First-principles data

amorphous indium-zinc oxide (1:5 In:Zn), Zn atom (bonded to 4 O at 1.92 to 2.09 Å), defect-free, melt-quenched sample 2; r2SCAN (remark: such values missed their lab check; a learned potential made the glass); QCC C_Q for Zn-67 27.5 MHz; EFG tensor asymmetry 0.83
InGaZnO4 with an amorphous structure, Zn atom (bonded to 4 O at 1.91 to 2.17 Å), defect-free, melt-quenched sample 4; r2SCAN (remark: such values missed their lab check; a learned potential made the glass; the sign means little, as η is near 1); QCC C_Q for Zn-67 -19.2 MHz; EFG tensor asymmetry 0.93